DFT results

F6GaK2Tl (space group R-3, #148), point defect Cl_{F}, 1 out of 18 by HSE06 → cell parameter along the c axis 15.17 Å, mean distance between the dopant and the closest atom 2.539 Å, per-atom volume change ΔV/V_0 2.839 %
Nb4N3 (space group Fmmm) by PBEsol → cell parameter along the c axis 8.589 Å, ρ 8.412 g cm⁻³, average nearest-neighbor distance 2.156 Å, avg. distance from Nb to its 4 NNs 2.171 Å [expt.: NbN0.75 (alloy, γ, I4/mmm): density = 8.32 g/cm³ (pycnometric)]